Calculated properties

## CCHCCHCHO/Ru(0001)
rev-vdW-DF2 results
remark: this method missed its lab check
formation energy (against CH4(g), H2O(g) and H2(g)): 4.55 eV